Simulation summary

According to HSE06, the vacancy–F complex (v_{Mg}–F_{O}) in periclase (magnesium oxide) (charge 0, spin 1/2, about C4v symmetry, nucleus: Mg with 6 O at 2.04 to 2.15 Å, 2.15 Å from the atom with the most spin, mean of 4 alike) (remark: HSE06, which gave the structure, may spread the hole too far; the isotropic part lacks core polarization) has a principal ²⁵Mg hyperfine value (smallest in size) of 1.65 MHz, a principal ²⁵Mg hyperfine value (middle in size) of 2.33 MHz and a principal ²⁵Mg hyperfine value (largest in size) of 2.38 MHz.
At the PBEsol ΔSCF on r2SCAN+rVV10 geometries level, a Cl atom (bonded to Si) of intact adsorbed SiH3Cl on bare (110)-oriented molybdenum surface (coverage 0.89 per nm²) (remark: its lab check passed, but had no case like this; at best metastable, as a reacted form is lower) shows a core-level Cl 2p3/2 binding energy (from the Fermi level, calibrated to one measured line) of 199.31 eV.
According to HSE06 ΔSCF on r2SCAN geometries, Zn on Al's site next to Zr on Al's site in wurtzite AlN (space group P63mc) (charge 0, atom: Zr with 4 N at 2.01 to 2.05 Å, part of the defect) (remark: such values missed their lab check, which had only other elements) has a core-level Zr 3d binding-energy shift (relative to Zr on Al's site at charge +1) of -0.66 eV.
At the LDA on r2SCAN+rVV10 geometries level, an isolated slab with 6 metal-atom layers built from bulk antipolar Pbca Hf0.5Zr0.5O2 in the (010) orientation (indexed on a 10.0 × 5.2 × 5.1 Å cell, Hf and Zr in alternate planes, with 2 × (O replaced by 2 F) on each face per 51 Å² cell) (remark: not checked against measurements; the bare film is only metastable) shows an energy change from the bare film (per O replaced by 2 F, taking up HF and giving off H2O, negative if favorable) of -3.015 eV.
According to HSE06, Ni on Al's site in alpha-Al2O3 (space group R-3c) (charge -1, spin 1, about C3 symmetry, nucleus: Al with 6 O at 1.82 to 1.98 Å, 3.52 Å from the atom with the most spin, mean of 3 alike) (remark: the isotropic part lacks core polarization) has an isotropic ²⁷Al hyperfine coupling a of 1.25 MHz and an axial ²⁷Al hyperfine coupling b (A∥ = a + 2b) of 0.48 MHz.
At the PBEsol level, diffusion of the interstitial H along the coincidence interface of Si-terminated CoSi2(111) with N-terminated wurtzite AlN(000-1) (matched at 9:13 surface cells, rotated by 13.9°, AlN strained by 0.7% and 0.7%) (remark: the same calculation in r2SCAN missed its lab check; an idealized interface) shows a segregation energy from the same defect in bulk CoSi2 (negative if bound) of -0.92 eV.
At the HISS level, the Ga_Al defect near the Al2O3-on-GaN(0001) interface (0.9 Å into the amorphous Al2O3 from interface 2, the N face, (000-1), of GaN against Al2O3, at a site bonded to 1 N + 3 O) (remark: one site in one model; shallow levels aren't counted) shows a stable charge across the gap of GaN of 0.00 e.
At the r2SCAN+rVV10 level, the etch step *Ti + *OH + HCl(g) → *Ti-Cl + H2O(g) (HCl turning OH into H2O; once the site has reacted with 1 HCl) on bare anatase TiO2(001) (1.28 nm² cell) (remark: the path doesn't form the gaseous product; the saddle covers only a later part of the step; the surface is metastable, as it has a lower form) shows a Ti-Cl distance at the transition state (a bond that the reaction forms) of 2.62 Å, a O-H distance at the transition state (a bond that the reaction forms) of 2.35 Å, a Cl-H distance at the transition state (a bond that the reaction breaks) of 1.30 Å, a O-Ti distance at the transition state (a bond that the reaction breaks) of 1.80 Å and a lower bound on the transition state's imaginary frequency of 365 cm-1.
According to r2SCAN+rVV10, the ligand transfer O* + SOBr2 → O-SOBr* + Br*, which hands Br to a top Mo atom (originally bonded to 6 O) on clean α-MoO3(010) (1.29 nm² cell) (remark: the slab may be too thin) has a Br-Mo distance at the transition state (a bond that the reaction forms) of 3.15 Å, a S-O distance at the transition state (a bond that the reaction forms) of 1.76 Å, a S-Br distance at the transition state (a bond that the reaction breaks) of 2.75 Å and a lower bound on the transition state's imaginary frequency of 67 cm-1.
According to rev-vdW-DF2//r2SCAN+rVV10, the ligand transfer F* + AlCl(CH3)2 → CH3* + AlFCl(CH3), which hands CH3 to a top La atom (originally bonded to 9 F; already with 1 CH3 in place of as many F) on LaF3 surface with (0001) orientation (1.33 nm² cell) (remark: not checked against measurements) has an adsorption energy before reaction (negative if bound) of -1.57 eV and a reaction energy (from the separated reactants to the adsorbed products, before desorption) of -0.03 eV.
According to transition-state theory on r2SCAN+rVV10 with PBEsol's prefactor, an isolated Hf adatom at the B-type step (triangular microfacet) on Rh(111) (remark: this method missed its lab check on barriers; the slab's magnetism may be an artefact) has a rate per path of hopping on the terrace (25 °C) of 4.5e+06 s⁻¹, a rate per path of hopping on the terrace (100 °C) of 6e+07 s⁻¹, a rate per path of hopping on the terrace (250 °C) of 1.1e+09 s⁻¹ and a rate per path of hopping on the terrace (400 °C) of 5.9e+09 s⁻¹.
According to ωB97M-V/SMD//B3LYP-D4, the second intermediate in the aqueous cleavage of the Si-N bond of SiH(OH)2-NHSiH3 (a cluster model of silicon nitride) by HF2⁻ with NH4⁺ (3 further explicit waters, etchant at 1 mol/L, its parts already together, associative path; at this point: adduct) has a Si-N Wiberg bond order (bond to the leaving group) of 0.39, an intrinsic atomic orbital charge on the central Si of 1.65 e, an intrinsic atomic orbital charge on the leaving N of -0.95 e and a Si-F Wiberg bond order (new bond) of 0.51.
According to RPBE//rev-vdW-DF2, the elementary step SiH2I2(ads) → SiHI2(ads) + H(ads) on CsCl-structured RuSi(110) terminated by both Ru and Si, at CO precoverage of 6.2 nm⁻² (0.97 nm² cell) (remark: it may split as it lands; the reactant is unbound in this method, so this means little) has an activation barrier from the adsorbed reactant of 0.56 eV.
At the LC-ωPBE-D3(BJ)/SMD//B3LYP-D4 level, the aqueous GeH(OH)2-SiH3 + NH2O⁻ reaction (Ge–Si cleavage, SiGe cluster model) (3 further explicit waters, etchant at 1 mol/L, associative path) (remark: this method missed its lab check) shows a Gibbs energy of the reactant complex relative to the separated reactants (25 °C) of 1.1 kJ/mol, a Gibbs energy of the first transition state relative to the separated reactants (Ge-O forms and H transfer, 25 °C) of 23.1 kJ/mol, a Gibbs energy of the first intermediate relative to the separated reactants (adduct, 25 °C) of 15.4 kJ/mol, a Gibbs energy of the second transition state relative to the separated reactants (Ge-Si breaks, 25 °C) of 102.1 kJ/mol, a Gibbs energy of the second intermediate relative to the separated reactants (with the bond broken and a new group on the center, 25 °C) of 82.6 kJ/mol and a Gibbs energy of the third transition state relative to the separated reactants (H transfer, 25 °C) of 91.9 kJ/mol.
According to PBE0-D3(BJ)/SMD//B3LYP-D4, the cleavage of the silicon–chlorine bond by aqueous F⁻ on a halogen-etched silicon surface modeled as a Si(SiH3)3–Cl cluster (3 further explicit waters, etchant at 1 mol/L, associative path) (remark: this method missed its lab check; no saddle was found, so a constrained structure stands in for it) has a Gibbs energy of the second transition state relative to the separated reactants (Si-Cl breaks, 25 °C) of -11.7 kJ/mol.
According to rev-vdW-DF2//r2SCAN+rVV10, the etch step (*NH)(*O)SiF2 + HF(g) + NH3(g) → (*NH)SiF3 + *OH + NH3(g) (HF breaking the Si-O back bond, with NH3 as the proton's relay; once the site has reacted with 1 HF) on amorphous Si2N2O terminated with 1.7 NH2, 3.4 OH and 3.4 NH groups per nm² (at the Si that starts bonded to F at 1.58, F at 1.60, O at 1.62 and N at 1.68 Å, whose 1.62 Å bond breaks, 1.18 nm² cell) (remark: r2SCAN+rVV10 missed its lab check on barriers; a higher saddle may lie on the way; its edge-sharing tetrahedra may be unusually reactive; one patch of a glass that a learned potential made; one site of one small amorphous model; the surface is metastable, as it has a lower form) has a transition-state energy (relative to the separated reactants) of 0.07 eV and a reverse barrier (from the adsorbed products) of 0.73 eV.